Calculated properties

| formula | space group | functional | remark | formation enthalpy [eV atom⁻¹] |
|---|---|---|---|---|
| ordered Cd0.2Hg0.4Zn0.4Te | Cm, monoclinic | PBE | doubtful: it includes the strain energy of another functional's geometry | -0.26 |
| YSc3Pt4Bi4 | P-43m, cubic | PBEsol | - | -0.98 |
| ordered CsSn2Cl2.5Br2.5 | Cm, monoclinic | PBEsol | - | -1.44 |
| AuSbO4 | C2/c, monoclinic | MACE-MPA-0+D3(BJ) (machine-learned potential) | - | -0.86 |
| ScGeBiTe4 | R3m, rhombohedral | rev-vdW-DF2 | - | -0.54 |
| Heusler LiAg2Sn | - | PBE+D2 | doubtful: it includes the strain energy of another functional's geometry | -0.47 |
| ordered Mg0.5Cd0.25Zn0.25O | Pmm2, orthorhombic | r2SCAN | - | -2.11 |
| cubic Mn3Ga | Fm-3m, cubic | PET-OMat-S (machine-learned potential) | not the ground state | -0.07 |